DFT results

According to mBEEF, C8H12S4 (P-1) (remark: doubtful) has an average electron effective mass of 2.68 mₑ.
According to PBEsol, Rb2PtF6 (rubidium hexafluoroplatinate(IV)) (P-3m1) (remark: doubtful) has an average electron effective mass of 3.37 mₑ.
According to HSE06+D3, C9H7N3OS (P-1) (remark: doubtful) has an average electron effective mass of 6.48 mₑ.
At the HSE06 level, Be2Zn3S5 (R3m) (at 5 GPa) shows an average electron effective mass of 0.39 mₑ.
According to revTPSS, a two-dimensional crystal of Mo1 S3 Se1 W1 (uniaxial strain εyy = -2%, y in-plane and ⊥ shortest lattice vector) (remark: doubtful) has an average electron effective mass of 0.44 mₑ.
At the rev-vdW-DF2 level, C11H24Cl6Ga2Te2 (P-1) shows an average electron effective mass of 2.18 mₑ.
According to r2SCAN, O6 Se1 Y2 (I-42m) (-2% biaxial strain parallel to (110)) has an average electron effective mass of 0.73 mₑ.
According to TASK, Al1 Cu1 Ga4 Te8 (P-42m) (remark: doubtful) has an average electron effective mass of 0.22 mₑ.